DFT results

Crystal; Symmetry; System; Method; Electron affinity χ [eV]
C10H14N2O8P2Zn2(10-2); P2_1/c; H-terminated, with O, PO (out of CPO), Zn (out of ZnH) and 2 O beneath, from the bulk band edges; HSE06; 4.16